DFT results

| Compound | Symmetry | Theory | Result |
|---|---|---|---|
| K2O12Se4Zn3 | C2/c, monoclinic | r2SCAN | calculated least direct gap 4.64 eV |
| Al2Rh3V | P4/mmm, tetragonal | r2SCAN | elastic constant (C11) 384 GPa; elastic constant (C12) 75.9 GPa; elastic constant (C13) 177 GPa; elastic constant (C33) 304 GPa; elastic constant (C44) 133 GPa; elastic constant (C66) 107 GPa |